Calculated properties

1. VB2 (space group P-3m1), F substituting for B, 1 in 36: DFT-HSE06 substitution energy 3.41 eV
2. Al3As2InP2 (space group P1), Sb on the P site (next to 3 Al and 1 In), 1/12 substitution: SCAN (remark: doubtful: it includes the strain energy of another functional's geometry) substitution energy 1.09 eV
3. intermetallic Ta3Mo4Cr (space group P4/mmm), Fe on the Cr site, 1/4 substitution: SevenNet-l3i5 (machine-learned potential) substitution energy 0.01 eV
4. beta-molybdenum disilicide (space group P6222), Mn on the Si site, 1/18 substitution: MACE-MPA-0 (machine-learned potential) substitution energy 1.23 eV
5. chromium gallium carbide MAX phase (space group P63/mmc), Re on the Cr site, 1/16 substitution: TM (remark: doubtful: it includes the strain energy of another functional's geometry) substitution energy 1.09 eV
6. intermetallic TiNb6Ga (space group Amm2), Mn on the Ti site, 1/4 substitution: DFT-PBEsol substitution energy 0.54 eV
7. CaAl2Te4 (calcium aluminum telluride) (space group Cccm), Si on the Al site, 1/12 substitution: r2SCAN+SOC (remark: doubtful: it includes the strain energy of another functional's geometry) substitution energy 2.18 eV
8. BrCs2I5Ta (space group I4mm), S on the Br site, 1/4 substitution: PET-MAD-S 1.6 (machine-learned potential) substitution energy -0.26 eV
9. intermetallic V3Mn2Fe (space group P4/mmm), Ni on the Mn site, 1/8 substitution: optPBE-vdW (remark: doubtful: it includes the strain energy of another functional's geometry) substitution energy 0.32 eV
10. ordered Sc0.4Al0.6N (space group Imm2), C on the N site (next to 4 Al), 1/25 substitution: DFT-HSE06 (remark: doubtful: it includes the strain energy of another functional's geometry) substitution energy 4.72 eV
11. NiAs-type niobium monosulfide (space group P63/mmc), Cl on the S site, 1/18 substitution: DFT-PBEsol substitution energy 1.86 eV
12. intermetallic Rh3Co13 (space group P-6m2), Mn on the Rh site (site 1 of 2), 1/9 substitution: MACE-MPA-0 (machine-learned potential) substitution energy 0.00 eV
13. Cd4Mg2Se5Te (space group P1), I on the Se site (site 5 of 5), 1/20 substitution: DFT-r2SCAN substitution energy 1.24 eV
14. kesterite Cu2GeTe4Zn, In on the Ge site, 1/5 substitution: DFT-PBEsol (remark: doubtful) substitution energy -0.58 eV
15. intermetallic Nb2V3Fe (space group R-3m), Zn on the Fe site, 1/4 substitution: MACE-MPA-0 (machine-learned potential) substitution energy 0.75 eV
16. thortveitite-type scandium pyrogermanate, Ir on the Ge site, 1/6 substitution: DFT-r2SCAN substitution energy 5.44 eV
17. TiCo2NiSi5 (titanium cobalt nickel silicide) (space group P3m1), Nb on the Ti site, 1/4 substitution: MACE-MPA-0 (machine-learned potential) substitution energy 0.73 eV
18. RbK2BiI6 (rubidium potassium bismuth iodide) (space group R3), Sr on the K site (site 1 of 2), 1/8 substitution: DFT-PBEsol substitution energy -0.19 eV
19. Cd3Hg2STe4 (space group P1), Al on the Cd site (next to 4 Te), 1/9 substitution: DFT-HSE06 (remark: doubtful) substitution energy 0.62 eV
20. intermetallic Ca3NiGa3 (space group P-1), Pd on the Ni site, 1/4 substitution: PET-OMat-S (machine-learned potential) substitution energy -0.89 eV
21. ordered In0.5Al0.5Sb (space group R3m), Ge on the Al site, 1/7 substitution: PET-MAD-S 1.6 (machine-learned potential) substitution energy 0.98 eV
22. Y5ScSb6 (yttrium scandium antimonide) (space group C2/m), Te on the Sb site (site 2 of 2), 1/18 substitution: DFT-PBEsol substitution energy -0.77 eV
23. intermetallic ScRu2Ga2 (space group P4/mbm), Sn on the Ga site, 1/12 substitution: N12 (remark: doubtful: it includes the strain energy of another functional's geometry) substitution energy 0.75 eV
24. In4NPAs2 (space group Pm), O substituting for P, 1 in 4: BLYP (remark: doubtful: it includes the strain energy of another functional's geometry) substitution energy -1.71 eV